Within DFT-PBEsol, Ru4NiGe5 (space group C2/m) is found to have a ρ_calc of 10.24 g/cm³, an average nearest-neighbor distance of 2.568 Å, a cell parameter a of 12.61 Å, a lattice parameter b of 4.246 Å, a c of 5.191 Å and a lattice parameter β (conventional cell) of 105.4 °.

Fe2Sn (space group P63/mmc) was studied in hybrid DFT (HSE06), where its N(E) within ~0.2 eV of EF equals 0.400 states/eV per atom, its spin polarisation near the Fermi level equals -49.66 % and its largest single-site spin moment (m_max) equals 2.989 μ_B.